Compound  Symmetry  System  Theory  Remark  Surface energy [J/m2]
InGaAlSb3  Imm2  (010) surface, 6.7 Å film  PET-OMat-S+D3(BJ) (machine-learned potential)  -  0.65
PdAuCuSn2  P3m1, no. 156  (11-20) surface, 6.7 Å film  r2SCAN meta-GGA  -  0.75
ordered Hf0.5Zr0.5N  C2/m, no. 12  (010) surface, 4.8 Å film  r2SCAN meta-GGA  doubtful: it includes the strain energy of another functional's geometry  2.61
ordered Hg0.5Zn0.5O  Cmmm, no. 65  (110) surface, 18.3 Å film  r2SCAN meta-GGA  doubtful: it includes the strain energy of another functional's geometry  0.35
Cu2GeSe3 (copper germanium selenide)  Cc, no. 9  (010) surface, 11.9 Å film  r2SCAN meta-GGA  -  0.41
Ta2GaC MAX phase  P6_3/mmc, no. 194  (11-20) surface, 6.2 Å film  DFT (PBEsol)  -  2.89
cadmium tin phosphide chalcopyrite  -  (110) surface, 8.3 Å film  WC  doubtful: it includes the strain energy of another functional's geometry  0.66
ordered Zr0.5Ti0.5C  P4/mmm, no. 123  (110) surface, 6.8 Å film  MACE-MPA-0 (machine-learned potential)  -  2.10
orthorhombic nickel germanide  -  (100) surface, 7.9 Å film  DFT (PBE)  doubtful: it includes the strain energy of another functional's geometry  1.64
PbSnTe2  R-3m, no. 166  (11-20) surface, 9.0 Å film  DFT (PBE)  -  0.22
TiNbO4  Cmmm  (100) surface, 9.9 Å film  MACE-MPA-0 (machine-learned potential)  -  0.64
fct iron platinum  -  (110) surface, 5.7 Å film  MACE-MPA-0 (machine-learned potential)  -  2.06
ordered Hf0.5Zr0.5O2  Pc, no. 7  (010) surface, 10.5 Å film  DFT-LDA  doubtful: it includes the strain energy of another functional's geometry  1.81
PbTe (lead(II) telluride)  P6_3/mmc, no. 194  (010) surface, 11.6 Å film  DFT (PBEsol)  -  0.33
rock-salt AgCl  Fm-3m  (001) surface, 8.4 Å film  DFT (PBE)  -  0.12
AuCuSn2  Pnnm, no. 58  (001) surface, 6.6 Å film  DFT (PBE)  -  0.73
ZrCuSiP  P4/nmm, no. 129  (100) surface, 7.1 Å film  MACE-MPA-0 (machine-learned potential)  -  1.63
matlockite (PbFCl)  P4/nmm, no. 129  (100) surface, 6.1 Å film  DFT (PBEsol)  -  0.38
TiWSi4  F222, no. 22  (110) surface, 6.1 Å film  DFT (PBEsol)  -  2.67
MgSiN2 (magnesium silicon nitride)  P3m1, no. 156  (11-20) surface, 7.8 Å film  r2SCAN meta-GGA  doubtful: it includes the strain energy of another functional's geometry  1.08
awaruite (FeNi3)  -  (111) surface, 6.0 Å film  DFT (PBE)  doubtful: it includes the strain energy of another functional's geometry  2.01
ordered Si1.5Ge0.5C  Imm2, no. 44  (100) surface, 8.0 Å film  DFT (PBEsol)  -  1.61
TiGe2O6  C2  (001) surface, 11.6 Å film  DFT (PBEsol)  -  0.71
IrRhAl2  P4/mmm  (110) surface, 4.2 Å film  DFT (PBEsol)  -  2.34